La3NSe3 (C2/m) / r²SCAN+rVV10 (remark: has imaginary modes) / most imaginary phonon frequency -43 cm-1 / highest phonon frequency 551 cm-1 / highest longitudinal phonon frequency at gamma 551 cm-1
As2Hf3Ni4Sb2 (I-42m), temp. 300 K / r2SCAN / frequency below which heat is carried in 100 nm grains (50%) 64 cm-1 / frequency below which heat is carried in 100 nm grains (90%) 133 cm-1
CuDyGe (P63mc) / r²SCAN with spin–orbit coupling (remark: The undoped crystal's own electrons and holes change the coefficient by 10 μV/K or more up to 10²¹ per cm³ at 300 K, up to 10²¹ at 600 K and up to 10²¹ at 900 K, and the second set's often at heavier doping and lower temperature too. Those values, of which some even have their sign reversed, hang on the overlap, and on giving electrons and holes the same relaxation time. r2SCAN can close a real gap. In the DFT code and without spin-orbit coupling, HSE06 gives these bands no gap) / undoped Seebeck coefficient (a, 300 K) -21 μV/K / undoped Seebeck coefficient (a, 600 K) -34 μV/K / undoped Seebeck coefficient (a, 900 K) -36 μV/K / undoped Seebeck coefficient (c, 300 K) 8 μV/K / undoped Seebeck coefficient (c, 600 K) 13 μV/K / undoped Seebeck coefficient (c, 900 K) 11 μV/K
Ag2InGaTe2Se2 (C2) / r²SCAN+rVV10 and r²SCAN (remark: signs depend on the cell's orientation) / piezoelectric stress coefficient (e14) 0.04 C/m² / piezoelectric stress coefficient (e16) -0.19 C/m² / piezoelectric stress coefficient (e21) -0.07 C/m² / piezoelectric stress coefficient (e22) 0.00 C/m² / piezoelectric stress coefficient (e23) 0.03 C/m² / piezoelectric stress coefficient (e25) 0.02 C/m²
ilmenite-type KO3Sb / r2SCAN / strongest infrared line 494 cm-1 / strongest infrared line's intensity 921 km/mol / total infrared intensity 2515 km/mol / highest polar longitudinal frequency 671 cm-1
Na10Sn12Sr (I-43m) / r2SCAN / largest shear thickness coupling k2 1.0 % / largest clamped film e31f 0.16 C/m² / largest harvesting figure 0.17 GPa
Al2O6W (P-31m), free carriers (electrons) / r²SCAN with spin–orbit coupling / Seebeck coefficient at 300 K (doping 1e+18 per cm³) -735 μV/K / Seebeck coefficient at 300 K (doping 1e+19 per cm³) -537 μV/K / Seebeck coefficient at 300 K (doping 1e+20 per cm³) -340 μV/K / Seebeck coefficient at 300 K (doping 1e+21 per cm³) -154 μV/K
CuAu-ordered CuInTe2 / HSE06 with spin–orbit coupling / undoped Seebeck coefficient (a, 300 K) -615 μV/K / undoped Seebeck coefficient (a, 600 K) -326 μV/K / undoped Seebeck coefficient (a, 900 K) -228 μV/K / undoped Seebeck coefficient (c, 300 K) -600 μV/K / undoped Seebeck coefficient (c, 600 K) -294 μV/K / undoped Seebeck coefficient (c, 900 K) -197 μV/K
AsCaMg2Sb (P3m1), mobile holes (h⁺) / HSE06 with spin–orbit coupling / highest power factor over relaxation time (300 K) 4.6 ×10¹⁰ W/(m K² s) / highest power factor over relaxation time (600 K) 13 ×10¹⁰ W/(m K² s) / highest power factor over relaxation time (900 K) 24 ×10¹⁰ W/(m K² s)
Cs3Ir2H9 (P63/mmc) / r2SCAN (remark: without LO-TO splitting) / highest zone-center phonon frequency 2129 cm-1
Ag3AsS3 (R3c) / HSE06 / electronic permittivity 6.80 / refractive index 2.61 / birefringence 0.245 / reflectance below the gap 0.199 / electronic polarisability 23.9 Å³ per formula unit; vs measured: electronic permittivity = 7.45 (proustite, in the basal plane, 295 K), refractive index = 2.98 (single crystal, at 633 nm, light polarisation listed as parallel, [001] acoustic wave), size of the birefringence = 0.295 (proustite, at 589 nm)
Rb3MnO3 (P21/c) / r²SCAN+U / highest phonon frequency 630 cm-1 / highest longitudinal phonon frequency at gamma 627 cm-1 / mean phonon frequency 219 cm-1 / Debye temperature of the mean phonon frequency 420 K / widest phonon gap 65 cm-1 / zero point energy 40.7 meV/atom
In2S3 (Cm) / r²SCAN and r²SCAN+rVV10 (remark: signs depend on the cell's orientation) / electrons' part of the Pockels coefficient (r62) 0.01 pm/V / electrons' part of the Pockels coefficient (r11) -0.39 pm/V / electrons' part of the Pockels coefficient (r21) 0.01 pm/V / electrons' part of the Pockels coefficient (r31) 1.84 pm/V / electrons' part of the Pockels coefficient (r53) 1.56 pm/V / electrons' part of the Pockels coefficient (r23) 0.55 pm/V
CdS4SnTl2 (I-42m), temp. 300 K / r²SCAN+rVV10 / lattice thermal conductivity (a) 0.35 W/(m K) / lattice thermal conductivity (b) 0.35 W/(m K) / lattice thermal conductivity (c) 1.4 W/(m K)
orthorhombic CoO3Tm, temp. 300 K / r²SCAN+U / frequency below which heat is carried in 100 nm grains (50%) 90 cm-1 / frequency below which heat is carried in 100 nm grains (90%) 316 cm-1
Ba2SiSe5 (Cm) / r2SCAN (remark: signs depend on the cell's orientation) / second-harmonic coefficient (d33) 40.3 pm/V / second-harmonic coefficient (d12) -22.6 pm/V / second-harmonic coefficient (d11) -17.4 pm/V / second-harmonic coefficient (d31) -9.60 pm/V / second-harmonic coefficient (d13) 8.00 pm/V / second-harmonic coefficient (d32) -1.43 pm/V
TaTeO5 (P1) / r2SCAN / mean longitudinal polar phonon 72 meV
CuAlSnS4 (Imma), electrons / HSE06 with spin–orbit coupling / Seebeck coefficient at 600 K (doping 1e+18 per cm³) -559 μV/K / Seebeck coefficient at 600 K (doping 1e+19 per cm³) -361 μV/K / Seebeck coefficient at 600 K (doping 1e+20 per cm³) -171 μV/K / Seebeck coefficient at 600 K (doping 1e+21 per cm³) -48 μV/K
AgSnSbS4 (Imma) / r²SCAN with spin–orbit coupling (remark: The undoped crystal's own electrons and holes change the coefficient by 10 μV/K or more up to 10²⁰ per cm³ at 300 K, up to 10²⁰ at 600 K and up to 10²¹ at 900 K, and the second set's often at heavier doping and lower temperature too. Those values, of which some even have their sign reversed, hang on the gap, and on giving electrons and holes the same relaxation time. r2SCAN usually makes a gap too narrow. HSE06 gives these bands a gap of 0.43 eV) / undoped Seebeck coefficient with scattering by density of states (300 K) -139 μV/K / undoped Seebeck coefficient with scattering by density of states (600 K) -97 μV/K / undoped Seebeck coefficient with scattering by density of states (900 K) -92 μV/K
AgBS2 (I-42d) / r2SCAN / mean phonon frequency (Ag) 77 cm-1 / mean phonon frequency (B) 538 cm-1 / mean phonon frequency (S) 297 cm-1
CaLa4Si3O13 (P63) / r2SCAN / rms displacement along one axis at 298 K (Ca) 0.091 Å / rms displacement along one axis at 298 K (La) 0.072 Å / rms displacement along one axis at 298 K (Si) 0.067 Å / rms displacement along one axis at 298 K (O) 0.097 Å
Rb2AgVSe4 (Fddd) / r²SCAN+rVV10 / highest phonon frequency 373 cm-1 / highest longitudinal phonon frequency at gamma 371 cm-1 / mean phonon frequency 132 cm-1 / Debye temperature of the mean phonon frequency 254 K / widest phonon gap 117 cm-1 / zero point energy 24.6 meV/atom
Ca3WO6 (C2/m), electrons / r²SCAN with spin–orbit coupling / Seebeck coefficient at 900 K (doping 1e+18 per cm³) -763 μV/K / Seebeck coefficient at 900 K (doping 1e+19 per cm³) -565 μV/K / Seebeck coefficient at 900 K (doping 1e+20 per cm³) -367 μV/K / Seebeck coefficient at 900 K (doping 1e+21 per cm³) -176 μV/K
O6PbV2 (C2/m) / r²SCAN+rVV10 and r²SCAN / strongest Raman line 966 cm-1 / strongest Raman line percent of area 24 / strongest Raman line efficiency 1900 ×10⁻⁹ per cm per sr / total Raman efficiency 7800 ×10⁻⁹ per cm per sr / mean electronic permittivity 5.20